Within r2SCAN+rVV10 on rev-vdW-DF2 geometries, an ordered monolayer of the amine C6H7N (R-NH2 → RNH2*, R = phenyl) on bare CoSi2(111), ending in a Si-Co-Si trilayer (surface density 4.1 molecules per nm², 2 in each cell) (remark: not checked against measurements) is found to have a substrate workfunction (WF) before SAM deposition of 5.34 eV.